DFT results

Q: What does DFT-r2SCAN give for the 90-degree Shockley partial in cubic BN (space group F$\bar{4}$3m, no. 216) (1/6⟨112⟩(111) slip system, line along ⟨110⟩, most stable core structure found, dipole array with a core–core distance of 12 Å) (remark: not checked against measurements)?
A: The prelogarithmic elastic factor is 0.493 eV/Å and the excess volume per unit length (mean of the B and N cores) is 1.4 Å³/Å.

Task: estimate the DFT-r2SCAN result for the full 60° dislocation in cubic ZnSe (space group F$\bar{4}$3m, no. 216) (1/2⟨110⟩(111) slip system, line along ⟨110⟩, most stable core structure found, dipole array with a core–core distance of 19 Å) (remark: not checked against measurements).
Answer: prelogarithmic elastic factor 0.316 eV/Å and excess volume per unit length (mean of the Se and Zn cores) 1.5 Å³/Å

Q: What does DFT-r2SCAN give for the 90° Shockley partial in ZnTe (space group F-43m) (Burgers vector 1/6⟨112⟩, line along ⟨110⟩, glide plane (111), lowest core structure found, dipole array with cores 20 Å apart) (remark: not checked against measurements)?
A: The prelogarithmic elastic factor is 0.110 eV/Å and the excess volume per unit length (mean of the Te and Zn cores) is 0.4 Å³/Å.

Q: What does DFT-r2SCAN give for the interstitial-type Frank partial dislocation in cubic InAs (space group F$\bar{4}$3m, no. 216) (partial with b = 1/3⟨111⟩ bounding a (111) stacking fault, ξ ∥ ⟨110⟩, lowest-energy core of those found, dipole supercell with cores 22 Å apart) (remark: not checked against measurements)?
A: The prelogarithmic elastic factor is 0.261 eV/Å and the excess volume per unit length (mean of the As and In cores) is -0.1 Å³/Å.

Task: estimate the DFT-r2SCAN result for the undissociated screw dislocation in cubic GaAs (space group F$\bar{4}$3m, no. 216) (Burgers vector 1/2⟨110⟩, line along ⟨110⟩, core structure: glide set, reconstructed with a double period, dipole array with cores 20 Å apart) (remark: not checked against measurements).
Answer: prelogarithmic elastic factor 0.358 eV/Å and excess volume per unit length 2.9 Å³/Å

Q: What does DFT-r2SCAN give for the undissociated screw dislocation in cubic AlSb (space group F$\bar{4}$3m, no. 216) (b = 1/2⟨110⟩, line direction ⟨110⟩, lowest-energy core found, periodic dislocation dipole, core separation 21 Å) (remark: not checked against measurements)?
A: The prelogarithmic elastic factor is 0.290 eV/Å and the excess volume per unit length is 2.7 Å³/Å.

Task: estimate the DFT-r2SCAN result for the Frank partial of vacancy type in C (space group Fd-3m) (Burgers vector 1/3⟨111⟩, line along ⟨110⟩, fault plane (111), lowest core structure found, dipole array with cores 11 Å apart) (remark: not checked against measurements).
Answer: prelogarithmic elastic factor 1.253 eV/Å and excess volume per unit length 2.8 Å³/Å

Task: estimate the DFT-PBEsol result for the 1/2⟨110⟩ pure edge dislocation in cubic Al (space group Fm$\bar{3}$m, no. 225) (dislocation with b = 1/2⟨110⟩ lying along ⟨112⟩ in the (111) slip plane, periodic dipole model, 25 Å between cores) (remark: not checked against measurements; the shear moduli aren't converged).
Answer: prelogarithmic elastic factor 0.194 eV/Å

Q: What does DFT-r2SCAN give for the Lomer edge dislocation in Ge (space group Fd-3m) (Burgers vector 1/2⟨110⟩, line along ⟨110⟩, glide plane (001), core structure: 5/7 ring, dipole array with cores 20 Å apart) (remark: not checked against measurements; the crystal between the cell's cores is strongly sheared)?
A: The prelogarithmic elastic factor is 0.581 eV/Å and the excess volume per unit length is 4.1 Å³/Å.

Q: What does DFT-r2SCAN give for the negative Frank partial dislocation in cubic GaP (space group F$\bar{4}$3m, no. 216) (partial with b = 1/3⟨111⟩ bounding a (111) stacking fault, ξ ∥ ⟨110⟩, lowest-energy core of those found, dipole supercell with cores 17 Å apart) (remark: not checked against measurements)?
A: The prelogarithmic elastic factor is 0.384 eV/Å and the excess volume per unit length (mean of the Ga and P cores) is 2.9 Å³/Å.